First-principles data

[r²SCAN on HSE06 geometries] c-diindium trioxide, point defect Vac_O, charge +1, spin 1/2, about C1 symmetry, nucleus: O with 4 In at 2.15 to 2.28 Å, 2.15 Å from the atom with the most spin (remark: probably depends on the cell's size; in a test radical the isotropic part was over 25% off the all-electron value): isotropic hyperfine interaction with the oxygen-17 nucleus = -63.3 MHz, anisotropic ¹⁷O hyperfine coupling constant b (A∥ = a + 2b) = -5.01 MHz
[r²SCAN on HSE06 geometries] α-quartz SiO2 (P3221), Cu on Si's site, charge +1, spin 2, about C2 symmetry, nucleus: O with 1 Si at 1.69 Å and 1 Cu at 1.98 Å, 1.98 Å from the atom with the most spin, mean of 2 alike (remark: a lower, rearranged state exists; in a test radical the isotropic part was over 25% off the all-electron value): isotropic hyperfine interaction with the oxygen-17 nucleus = -27.9 MHz, anisotropic ¹⁷O hyperfine coupling constant b (A∥ = a + 2b) = -27.3 MHz
[HSE06] polar orthorhombic hafnium(IV) oxide (Pca2₁), point defect N_O, charge +2, spin 1/2, on the O site with 3 Hf at a mean 2.10 Å, about C1 symmetry, nucleus: O with 1 N at 1.39 Å and 3 Hf at 2.21 to 2.42 Å, 1.39 Å from the atom with the most spin (remark: the electron may be partly the host's own): isotropic hyperfine interaction with the oxygen-17 nucleus = -12.5 MHz, anisotropic ¹⁷O hyperfine coupling constant b (A∥ = a + 2b) = -24.4 MHz, ¹⁷O NQCC = -11.3 MHz, asymmetry of the EFG tensor = 0.44, Voronoi atomic spin population ρ = 0.131 electrons, s contribution to the site's PAW-sphere spin magnetisation = 0.002 electrons
[DD-PBE0 on HSE06 geometries] rutile TiO2 (P42/mnm), Cu on Ti's site, charge 0, spin 3/2, about C1 symmetry, nucleus: O with 1 Cu at 1.97 Å and 2 Ti at 2.14 to 2.17 Å, 1.97 Å from the atom with the most spin (remark: a lower, rearranged state exists): isotropic hyperfine interaction with the oxygen-17 nucleus = -25.9 MHz, anisotropic ¹⁷O hyperfine coupling constant b (A∥ = a + 2b) = -36.4 MHz, ¹⁷O NQCC = -11.8 MHz, Voronoi atomic spin population ρ = 0.988 electrons
[DD-PBE0 on HSE06 geometries] alpha-quartz germanium(IV) oxide, point defect B_Ge, charge +1, spin 1, about C1 symmetry, nucleus: O with 1 B at 1.48 Å and 1 Ge at 1.83 Å, 2.4 Å from the atom with the most spin (remark: a lower, rearranged state exists): isotropic hyperfine interaction with the oxygen-17 nucleus = -27.2 MHz, anisotropic ¹⁷O hyperfine coupling constant b (A∥ = a + 2b) = -48.6 MHz, ¹⁷O NQCC = 9.22 MHz, Voronoi atomic spin population ρ = 0.611 electrons
[r²SCAN on HSE06 geometries] 4H-SiC (P63mc), interstitial H next to interstitial O, 4H polytype, charge 0, spin 1/2, about C1 symmetry, nucleus: O with 1 C at 1.41 Å and 2 Si at 1.73 to 1.87 Å, part of the defect, 1.87 Å from the atom with the most spin (remark: this charge is never the stable one; in a test radical the isotropic part was over 25% off the all-electron value): isotropic hyperfine interaction with the oxygen-17 nucleus = -57.7 MHz, anisotropic ¹⁷O hyperfine coupling constant b (A∥ = a + 2b) = -0.35 MHz
[r²SCAN on HSE06 geometries] β-Ga2O3 (C2/m), interstitial N, charge 0, spin 1/2, about C1 symmetry, nucleus: O with 3 Ga at 1.83 to 1.97 Å, 3.63 Å from the atom with the most spin (remark: in a test radical the isotropic part was over 25% off the all-electron value): isotropic hyperfine interaction with the oxygen-17 nucleus = -9.67 MHz, anisotropic ¹⁷O hyperfine coupling constant b (A∥ = a + 2b) = -2.23 MHz
[DD-PBE0 on HSE06 geometries] sinoite (disilicon dinitride oxide), nearest-neighbor Vac_O–Vac_O pair, charge -1, spin 1/2, about Cs symmetry, nucleus: O with 2 Si at 1.63 Å, 3.62 Å from the atom with the most spin: isotropic hyperfine interaction with the oxygen-17 nucleus = -2.12 MHz, anisotropic ¹⁷O hyperfine coupling constant b (A∥ = a + 2b) = -0.51 MHz, ¹⁷O NQCC = -5.17 MHz, Voronoi atomic spin population ρ = 0.004 electrons